DFT results

NaTlIn4 (space group Immm) | r2SCAN | volumetric mass density: 7.11 g/cm^3 | E_hull (compound itself excluded from the hull): 28 meV/atom | cohesion energy: 2.23 eV atom⁻¹ | N(E_F): 0.43 per eV per atom
SrCaAgF5 (space group P212121) | r2SCAN | volumetric mass density: 4.83 g/cm^3 | E_hull (compound itself excluded from the hull): 45 meV/atom | cohesion energy: 4.82 eV atom⁻¹
ZnTa2O5 (space group C2/c) | r2SCAN | volumetric mass density: 9.06 g/cm^3 | E_hull (compound itself excluded from the hull): 295 meV/atom | cohesion energy: 6.36 eV atom⁻¹
CaAlC2 (space group P1) | r2SCAN+rVV10 | volumetric mass density: 2.86 g/cm^3 | E_hull (compound itself excluded from the hull): 70 meV/atom | cohesion energy: 5.60 eV atom⁻¹
Ti4Si (space group P-1) | r2SCAN | volumetric mass density: 4.45 g/cm^3 | E_hull (compound itself excluded from the hull): 30 meV/atom | cohesion energy: 5.08 eV atom⁻¹ | N(E_F): 0.59 per eV per atom
Fe2ScSbS5 (space group C2/m) | r2SCAN+rVV10 | volumetric mass density: 3.88 g/cm^3 | E_hull (compound itself excluded from the hull): 83 meV/atom | cohesion energy: 4.46 eV atom⁻¹
MnRhB (space group P-62m) | r2SCAN | volumetric mass density: 8.39 g/cm^3 | cohesion energy: 5.33 eV atom⁻¹ | N(E_F): 0.307 per eV per atom
FeCuC (space group P3m1) | r2SCAN | volumetric mass density: 6.73 g/cm^3 | E_hull (compound itself excluded from the hull): 119 meV/atom | cohesion energy: 5.27 eV atom⁻¹ | N(E_F): 0.38 per eV per atom
MoNi2Cu (space group C2/m) | r2SCAN | volumetric mass density: 9.64 g/cm^3 | E_hull (compound itself excluded from the hull): 38 meV/atom | cohesion energy: 4.71 eV atom⁻¹ | N(E_F): 0.43 per eV per atom
Mg2MnSnO6 (space group Ibca) | r2SCAN+U+rVV10 | volumetric mass density: 5.00 g/cm^3 | E_hull (compound itself excluded from the hull): 63 meV/atom
Te2S3 (space group P2_1) | r2SCAN+rVV10 | volumetric mass density: 3.90 g/cm^3 | E_hull (compound itself excluded from the hull): 21 meV/atom | cohesion energy: 2.83 eV atom⁻¹
AlCr2Te4 (space group P-3m1) | r2SCAN | volumetric mass density: 5.50 g/cm^3 | E_hull (compound itself excluded from the hull): 21 meV/atom | cohesion energy: 3.28 eV atom⁻¹ | N(E_F): 0.26 per eV per atom
PtSnO (space group P4/nmm) | r2SCAN+rVV10 | volumetric mass density: 12.06 g/cm^3 | E_hull (compound itself excluded from the hull): 221 meV/atom | cohesion energy: 5.14 eV atom⁻¹ | N(E_F): 0.14 per eV per atom
Tl4O(CO3) (space group C2/m) | r2SCAN | volumetric mass density: 7.32 g/cm^3 | E_hull (compound itself excluded from the hull): 46 meV/atom | cohesion energy: 4.03 eV atom⁻¹
Cu2Al2O5 (space group Pna21) | r2SCAN | volumetric mass density: 5.19 g/cm^3 | E_hull (compound itself excluded from the hull): 109 meV/atom | cohesion energy: 5.31 eV atom⁻¹
CoScTe (space group F-43m) | r2SCAN | volumetric mass density: 7.05 g/cm^3 | E_hull (compound itself excluded from the hull): 148 meV/atom | cohesion energy: 4.45 eV atom⁻¹
NaScTe2 (space group R-3m) | r2SCAN | volumetric mass density: 4.63 g/cm^3 | E_hull (compound itself excluded from the hull): -90 meV/atom | cohesion energy: 3.83 eV atom⁻¹
PON (space group I2_12_12_1) | r2SCAN | volumetric mass density: 2.71 g/cm^3 | E_hull (compound itself excluded from the hull): -56 meV/atom | cohesion energy: 4.96 eV atom⁻¹
RuPoBr6 (space group P1) | r2SCAN+rVV10 | volumetric mass density: 5.06 g/cm^3 | E_hull (compound itself excluded from the hull): 76 meV/atom | cohesion energy: 2.63 eV atom⁻¹
Al2MoO5 (space group P-1) | r2SCAN | volumetric mass density: 4.63 g/cm^3 | E_hull (compound itself excluded from the hull): 87 meV/atom | cohesion energy: 6.15 eV atom⁻¹
MgCo2Si4O10F2 (space group P1) | r2SCAN+U+rVV10 | volumetric mass density: 3.37 g/cm^3 | E_hull (compound itself excluded from the hull): 8 meV/atom
CuTiSbS4 (space group P3m1) | r2SCAN+rVV10 | volumetric mass density: 4.32 g/cm^3 | E_hull (compound itself excluded from the hull): 90 meV/atom | cohesion energy: 4.21 eV atom⁻¹ | N(E_F): 0.41 per eV per atom
La2Zn3P4 (space group Pmc2_1) | r2SCAN+rVV10 | volumetric mass density: 5.40 g/cm^3 | E_hull (compound itself excluded from the hull): 15 meV/atom | cohesion energy: 4.05 eV atom⁻¹ | N(E_F): 0.03 per eV per atom
rhombohedral BiAlO3 | r2SCAN+rVV10 | volumetric mass density: 8.59 g/cm^3 | E_hull (compound itself excluded from the hull): 29 meV/atom | cohesion energy: 5.29 eV atom⁻¹; vs observed: density = 8.201 g/cm³ (perovskite, from unit-cell volume)